{"formula": "hexagonal dipotassium hexafluoromanganate", "xc": "r2SCAN+U", "single-axis rms displacement u_rms (K, 0 K) [angstrom]": 0.063, "single-axis rms displacement u_rms (Mn, 0 K) [angstrom]": 0.043, "single-axis rms displacement u_rms (F, 0 K) [angstrom]": 0.071}
{"formula": "orthorhombic Mn₃VO₈", "sg": "Cmc2₁, #36", "xc": "r2SCAN+U", "single-axis rms displacement u_rms (Mn, 0 K) [angstrom]": 0.035, "single-axis rms displacement u_rms (V, 0 K) [angstrom]": 0.038, "single-axis rms displacement u_rms (O, 0 K) [angstrom]": 0.051}
{"formula": "monoclinic NH₄BAsO₄F", "sg": "Cc, #9", "xc": "r2SCAN+rVV10", "single-axis rms displacement u_rms (N, 0 K) [angstrom]": 0.072, "single-axis rms displacement u_rms (H, 0 K) [angstrom]": 0.145, "single-axis rms displacement u_rms (B, 0 K) [angstrom]": 0.054, "single-axis rms displacement u_rms (As, 0 K) [angstrom]": 0.037, "single-axis rms displacement u_rms (O, 0 K) [angstrom]": 0.059, "single-axis rms displacement u_rms (F, 0 K) [angstrom]": 0.066}
{"formula": "monoclinic ZnBeSe₂", "sg": "Cm, #8", "xc": "r²SCAN", "single-axis rms displacement u_rms (Zn, 0 K) [angstrom]": 0.047, "single-axis rms displacement u_rms (Be, 0 K) [angstrom]": 0.069, "single-axis rms displacement u_rms (Se, 0 K) [angstrom]": 0.040}
{"formula": "rhombohedral CdAl₄P₄Se", "sg": "R3m, #160", "xc": "r²SCAN", "single-axis rms displacement u_rms (Cd, 0 K) [angstrom]": 0.046, "single-axis rms displacement u_rms (Al, 0 K) [angstrom]": 0.052, "single-axis rms displacement u_rms (P, 0 K) [angstrom]": 0.049, "single-axis rms displacement u_rms (Se, 0 K) [angstrom]": 0.044}
{"formula": "Cd4ZnSe5", "sg": "R3m", "xc": "r2SCAN+rVV10", "single-axis rms displacement u_rms (Cd, 0 K) [angstrom]": 0.048, "single-axis rms displacement u_rms (Zn, 0 K) [angstrom]": 0.051, "single-axis rms displacement u_rms (Se, 0 K) [angstrom]": 0.046}
{"formula": "tetragonal Ag₅AuF₈", "sg": "I4̄, #82", "xc": "r²SCAN", "single-axis rms displacement u_rms (Ag, 0 K) [angstrom]": 0.053, "single-axis rms displacement u_rms (Au, 0 K) [angstrom]": 0.037, "single-axis rms displacement u_rms (F, 0 K) [angstrom]": 0.073}
{"formula": "ThWO4(TeO3)", "sg": "P21/c", "xc": "r²SCAN", "single-axis rms displacement u_rms (Th, 0 K) [angstrom]": 0.029, "single-axis rms displacement u_rms (W, 0 K) [angstrom]": 0.029, "single-axis rms displacement u_rms (Te, 0 K) [angstrom]": 0.033, "single-axis rms displacement u_rms (O, 0 K) [angstrom]": 0.059}
{"formula": "tetragonal Ag₂BeSiS₄", "sg": "I4̄, #82", "xc": "r²SCAN", "single-axis rms displacement u_rms (Ag, 0 K) [angstrom]": 0.053, "single-axis rms displacement u_rms (Be, 0 K) [angstrom]": 0.070, "single-axis rms displacement u_rms (Si, 0 K) [angstrom]": 0.048, "single-axis rms displacement u_rms (S, 0 K) [angstrom]": 0.051}
{"formula": "monoclinic SbB₃O₆", "sg": "C2, #5", "xc": "r²SCAN", "single-axis rms displacement u_rms (Sb, 0 K) [angstrom]": 0.035, "single-axis rms displacement u_rms (B, 0 K) [angstrom]": 0.052, "single-axis rms displacement u_rms (O, 0 K) [angstrom]": 0.058}
{"formula": "monoclinic Ga₃AsTeSe₂", "sg": "Cm, #8", "xc": "r2SCAN+rVV10", "single-axis rms displacement u_rms (Ga, 0 K) [angstrom]": 0.045, "single-axis rms displacement u_rms (As, 0 K) [angstrom]": 0.041, "single-axis rms displacement u_rms (Te, 0 K) [angstrom]": 0.039, "single-axis rms displacement u_rms (Se, 0 K) [angstrom]": 0.046}
{"formula": "SrMo3(BO3)4", "sg": "P1", "xc": "r2SCAN+U", "single-axis rms displacement u_rms (Sr, 0 K) [angstrom]": 0.041, "single-axis rms displacement u_rms (Mo, 0 K) [angstrom]": 0.032, "single-axis rms displacement u_rms (B, 0 K) [angstrom]": 0.052, "single-axis rms displacement u_rms (O, 0 K) [angstrom]": 0.057}